Computed values

[HSE06] 1T-ZrSe2 [P-3m1], Br on Se's site (remark: further charges may be stable): (+/0) level relative to the valence band maximum = 0.96 eV, (+/0) level's depth below the conduction band minimum = 0.00 eV
[HSE06] anti-CdCl2-type Cs2O [R-3m], Tm on the Cs site (Tm_Cs) (remark: further charges may be stable; 4f levels left out): (2+/+) level relative to the valence band maximum = 0.93 eV, (2+/+) level's depth below the conduction band minimum = 1.33 eV, (+/0) level relative to the valence band maximum = 2.19 eV, (+/0) level's depth below the conduction band minimum = 0.07 eV